Calculations on one Rh atom on free-standing monolayer 1H-WS2 with a vacancy of one W and three of its S neighbours (cut from the upper face) (where it lands from above, in a periodic sheet of 77 atoms) with HSE06+rVV10 on r2SCAN+rVV10 geometries yield a highest filled level relative to the vacuum (on the atom's side) of -5.83 eV and a lowest empty level relative to the vacuum (on the atom's side) of -5.19 eV.

With HSE06+rVV10 on r2SCAN+rVV10 geometries, we obtain for Cr adatom on a free-standing 1H-WS2 monolayer with two neighbouring V_S2 column vacancies, top and bottom S missing in each (where it lands, in a periodic sheet of 77 atoms) a highest filled level relative to the vacuum (on the atom's side) of -5.71 eV and a lowest empty level relative to the vacuum (on the atom's side) of -4.46 eV.

Calculations on single tin adatom on suspended monolayer MoS2 (1H polytype) without defects (where it lands, in a periodic sheet of 81 atoms) with r2SCAN+rVV10 yield a highest filled level relative to the vacuum (on the atom's side) of -4.80 eV and a lowest empty level relative to the vacuum (on the atom's side) of -4.25 eV.

Calculations on single vanadium adatom on suspended monolayer SnS2 (1T polytype) without defects (where it lands, in a periodic sheet of 48 atoms) with HSE06+rVV10 on r2SCAN+rVV10 geometries (remark: the spin state depends on the k-mesh) yield a highest filled level relative to the vacuum (on the atom's side) of -5.27 eV and a lowest empty level relative to the vacuum (on the atom's side) of -4.87 eV.

Calculations on one Ni atom on a free-standing GaSe monolayer missing one Se atom from its upper face (where it lands from above, in a periodic sheet of 63 atoms) with r2SCAN+rVV10 yield a highest filled level relative to the vacuum (on the atom's side) of -5.92 eV and a lowest empty level relative to the vacuum (on the atom's side) of -3.88 eV.

With HSE06+rVV10 on r2SCAN+rVV10 geometries, we obtain for lone rhodium atom on a free-standing one-layer 1T-SnS2 membrane with one missing S atom in the top face (where it lands from above, in a periodic sheet of 47 atoms) a highest filled level relative to the vacuum (on the atom's side) of -6.61 eV and a lowest empty level relative to the vacuum (on the atom's side) of -5.50 eV.

Calculations on one Li atom on free-standing monolayer 1H-MoS2 with two S vacancies, one in each face and as close as they can be (where it lands, in a periodic sheet of 79 atoms) with r2SCAN+rVV10 yield a highest filled level relative to the vacuum (on the atom's side) of -4.98 eV and a lowest empty level relative to the vacuum (on the atom's side) of -4.36 eV.

Calculations on one Co atom on free-standing single-layer h-BN with one missing B atom, under 6% biaxial tensile strain (where it lands, in a periodic sheet of 71 atoms) with r2SCAN+rVV10 yield a highest filled level relative to the vacuum (on the atom's side) of -6.20 eV and a lowest empty level relative to the vacuum (on the atom's side) of -4.29 eV.

With r2SCAN+rVV10, we obtain for single Ag atom on free-standing monolayer 1H-MoSe2 with a V_MoSe6 vacancy complex (one Mo and its six Se neighbours missing) (where it lands, in a periodic sheet of 74 atoms) a highest filled level relative to the vacuum (on the atom's side) of -5.42 eV and a lowest empty level relative to the vacuum (on the atom's side) of -5.13 eV.

Calculations on one Hf atom on free-standing pristine monolayer 1T-SnS2 (where it lands, in a periodic sheet of 48 atoms) with r2SCAN+rVV10 (remark: the spin state depends on the k-mesh) yield a highest filled level relative to the vacuum (on the atom's side) of -5.00 eV and a lowest empty level relative to the vacuum (on the atom's side) of -4.88 eV.

Calculations on one Ta adatom on free-standing monolayer 1H-MoS2 with a 21.8° pentagon-heptagon tilt boundary containing S-S bonds (where it lands, in a periodic sheet of 120 atoms) with r2SCAN+rVV10 (remark: the cell has a second, opposite boundary) yield a highest filled level relative to the vacuum (on the atom's side) of -5.51 eV and a lowest empty level relative to the vacuum (on the atom's side) of -5.44 eV.

Calculations on one Na atom on free-standing monolayer 1H-WS2 with a vacancy of one W and all its six S neighbours (where it lands, in a periodic sheet of 74 atoms) with r2SCAN+rVV10 yield a highest filled level relative to the vacuum (on the atom's side) of -5.44 eV and a lowest empty level relative to the vacuum (on the atom's side) of -5.18 eV.

With HSE06+rVV10 on r2SCAN+rVV10 geometries, we obtain for 1H-MoS2 monolayer, free-standing, with two side-by-side S vacancies in the upper S plane and one Ir atom (where it lands from above, in a periodic sheet of 79 atoms) a highest filled level relative to the vacuum (on the atom's side) of -5.91 eV and a lowest empty level relative to the vacuum (on the atom's side) of -4.72 eV.

Calculations on Ni adatom on a free-standing 1H-WSe2 monolayer with two neighbouring V_Se2 column vacancies, top and bottom Se missing in each (where it lands, in a periodic sheet of 77 atoms) with r2SCAN+rVV10 yield a highest filled level relative to the vacuum (on the atom's side) of -5.19 eV and a lowest empty level relative to the vacuum (on the atom's side) of -4.43 eV.

With r2SCAN+rVV10, we obtain for free-standing pristine monolayer 1T-ZrS2 a highest filled level relative to the vacuum of -6.78 eV and a lowest empty level relative to the vacuum of -5.27 eV.

Calculations on one Ir atom on free-standing monolayer 1H-MoSe2 with one Se vacancy in the upper face (where it lands from above, in a periodic sheet of 80 atoms) with HSE06+rVV10 on r2SCAN+rVV10 geometries yield a highest filled level relative to the vacuum (on the atom's side) of -5.54 eV and a lowest empty level relative to the vacuum (on the atom's side) of -4.40 eV.

Calculations on lone potassium atom on a free-standing one-layer 1T-HfS2 membrane with one missing S atom in the top face (where it lands from above, in a periodic sheet of 47 atoms) with HSE06+rVV10 on r2SCAN+rVV10 geometries yield a highest filled level relative to the vacuum (on the atom's side) of -4.19 eV and a lowest empty level relative to the vacuum (on the atom's side) of -3.92 eV.

Calculations on one W adatom on free-standing monolayer 1H-MoS2 with a 21.8° pentagon-heptagon tilt boundary containing S-S bonds (where it lands, in a periodic sheet of 120 atoms) with HSE06+rVV10 on r2SCAN+rVV10 geometries (remark: the cell has a second, opposite boundary; the spin state depends on the k-mesh) yield a highest filled level relative to the vacuum (on the atom's side) of -5.81 eV and a lowest empty level relative to the vacuum (on the atom's side) of -5.39 eV.

With HSE06+rVV10 on r2SCAN+rVV10 geometries, we obtain for single K atom on freestanding 1H-MoTe2 monolayer with one Te vacancy in the top Te layer (where it lands from above, in a periodic sheet of 62 atoms) a highest filled level relative to the vacuum (on the atom's side) of -4.70 eV and a lowest empty level relative to the vacuum (on the atom's side) of -3.50 eV.

Calculations on lone antimony atom on a free-standing one-layer 1T-SnS2 membrane with one missing S atom in the top face (where it lands from above, in a periodic sheet of 47 atoms) with HSE06+rVV10 on r2SCAN+rVV10 geometries yield a highest filled level relative to the vacuum (on the atom's side) of -6.46 eV and a lowest empty level relative to the vacuum (on the atom's side) of -5.47 eV.

Calculations on single Ru atom on freestanding 1H-MoS2 monolayer with one S vacancy in the top S layer (where it lands from above, in a periodic sheet of 80 atoms) with r2SCAN+rVV10 yield a highest filled level relative to the vacuum (on the atom's side) of -5.37 eV and a lowest empty level relative to the vacuum (on the atom's side) of -4.35 eV.

Calculations on one Ni atom on free-standing pristine monolayer 1T-ZrS2 (where it lands, in a periodic sheet of 48 atoms) with r2SCAN+rVV10 yield a highest filled level relative to the vacuum (on the atom's side) of -6.20 eV and a lowest empty level relative to the vacuum (on the atom's side) of -5.17 eV.

Calculations on one Fe adatom on free-standing monolayer 1H-MoS2 with a 21.8° pentagon-heptagon tilt boundary containing S-S bonds (where it lands, in a periodic sheet of 120 atoms) with r2SCAN+rVV10 (remark: the cell has a second, opposite boundary) yield a highest filled level relative to the vacuum (on the atom's side) of -5.50 eV and a lowest empty level relative to the vacuum (on the atom's side) of -5.43 eV.

With HSE06+rVV10 on r2SCAN+rVV10 geometries, we obtain for Sb adatom on a free-standing 1H-WSe2 monolayer with two neighbouring V_Se2 column vacancies, top and bottom Se missing in each (where it lands, in a periodic sheet of 77 atoms) a highest filled level relative to the vacuum (on the atom's side) of -5.47 eV and a lowest empty level relative to the vacuum (on the atom's side) of -4.87 eV.

With r2SCAN+rVV10, we obtain for one Zn atom on free-standing monolayer 1H-MoS2 with a 21.8° tilt boundary of pentagons and heptagons, with Mo-Mo bonds (where it lands, in a periodic sheet of 120 atoms) (remark: the cell has a second, opposite boundary) a highest filled level relative to the vacuum (on the atom's side) of -5.41 eV and a lowest empty level relative to the vacuum (on the atom's side) of -5.22 eV.

With HSE06+rVV10 on r2SCAN+rVV10 geometries, we obtain for 1T-SnS2 monolayer, free-standing, with adjacent upper-face and lower-face S vacancies at minimum separation and one Ga atom (where it lands, in a periodic sheet of 46 atoms) (remark: the spin state depends on the k-mesh) a highest filled level relative to the vacuum (on the atom's side) of -5.13 eV and a lowest empty level relative to the vacuum (on the atom's side) of -4.84 eV.

With HSE06+rVV10 on r2SCAN+rVV10 geometries, we obtain for one Li atom on free-standing monolayer h-BN with a single B vacancy, at 6% biaxial tension (where it lands, in a periodic sheet of 71 atoms) a highest filled level relative to the vacuum (on the atom's side) of -6.17 eV and a lowest empty level relative to the vacuum (on the atom's side) of -4.71 eV.

Calculations on single Al atom on free-standing monolayer 1H-WS2 with one S of the top layer substituted by O (where it lands from above, in a periodic sheet of 81 atoms) with HSE06+rVV10 on r2SCAN+rVV10 geometries (remark: the spin state depends on the k-mesh) yield a highest filled level relative to the vacuum (on the atom's side) of -4.07 eV and a lowest empty level relative to the vacuum (on the atom's side) of -3.80 eV.

With r2SCAN+rVV10, we obtain for one K atom on substrate-free monolayer 1H-MoS2 with a Mo-centred vacancy including three of its first-shell S atoms (cut from the top face) (where it lands from above, in a periodic sheet of 77 atoms) a highest filled level relative to the vacuum (on the atom's side) of -4.77 eV and a lowest empty level relative to the vacuum (on the atom's side) of -4.34 eV.

With r2SCAN+rVV10, we obtain for one Ni atom adsorbed on free-standing monolayer h-BN perforated by a six-atom (one-ring) hole (where it lands, in a periodic sheet of 66 atoms) a highest filled level relative to the vacuum (on the atom's side) of -4.31 eV and a lowest empty level relative to the vacuum (on the atom's side) of -3.03 eV.

With HSE06+rVV10 on r2SCAN+rVV10 geometries, we obtain for one In atom on free-standing single-layer h-BN with one missing B atom, under 2% biaxial tensile strain (where it lands, in a periodic sheet of 71 atoms) a highest filled level relative to the vacuum (on the atom's side) of -6.18 eV and a lowest empty level relative to the vacuum (on the atom's side) of -3.32 eV.

With r2SCAN+rVV10, we obtain for 1T-HfS2 monolayer, free-standing, with adjacent upper-face and lower-face S vacancies at minimum separation and one Ti atom (where it lands, in a periodic sheet of 46 atoms) a highest filled level relative to the vacuum (on the atom's side) of -4.73 eV and a lowest empty level relative to the vacuum (on the atom's side) of -4.16 eV.